First-principles data

[r²SCAN] sapphire (Al2O3), Ca atom occupying an Al lattice site adjacent to a Cu interstitial defect: metastable (0/-) defect level above the top of the valence band = 6.95 eV
[r²SCAN] LaTa7O19 in P-6c2, no. 188, neutral La vacancy defect, La-rich: E_form = 14.37 eV
[HSE06] GaN, O atom occupying a N lattice site adjacent to a F interstitial defect (remark: F_i can rearrange into a lower defect): pair binding energy (E_F at midgap, positive if bound) = 0.99 eV, pair binding energy (E_F at the CBM, positive if bound) = 0.99 eV, pair binding energy (neutral pair from neutral constituents, positive if bound) = 3.51 eV
[r²SCAN] PdSi2(110) surface in Cmce, no. 64, terminated by Si over Pd: WF = 4.74 eV